First-principles data

the product complex of the gas-phase ligand exchange TaF5 + AlH3 → TaHF4 + AlH2F (singlet) was studied in ωB97X-D3(BJ), where its Al–F distance (bond formed in the reaction) equals 1.82 Å and its MBO of the Al–F bond that forms in the reaction equals 0.59.